{"compound": "Si(100)-(2×1), with one H on each dimer atom, after adsorbing 3.4 HCl per nm²", "system": "removal of one surface atom as SiCl3(g), 1.18 nm² cell", "method": "HSE06//r²SCAN+rVV10", "remark": "not checked against measurements; a rebuilt layer, which a real surface needn't reach; an upper bound", "removal energy (at the easiest site found, with any ligands taken from the surface) [eV]": 2.63}
{"compound": "bare Cu(111) following chlorine adsorption, 6.1 × 10¹⁴ cm⁻² Cl added", "system": "removal of one surface atom as CuCl2(g), 0.66 nm² surface cell", "method": "r²SCAN+rVV10", "remark": "not checked against measurements; an upper bound", "removal energy (at the easiest site found, with any ligands taken from the surface) [eV]": 5.18}
{"compound": "Si0.5Ge0.5(100), with OH on each dimer's Si and H on its Ge, on alternate sides of the row, after replacing 2.4 OH per nm² by Cl", "system": "removal of one surface atom as SiCl(g), 1.23 nm² surface cell", "method": "HSE06//r²SCAN+rVV10", "remark": "not checked against measurements; an upper bound; one random arrangement of the alloy", "removal energy (at the easiest site found, with any ligands taken from the surface) [eV]": 5.52}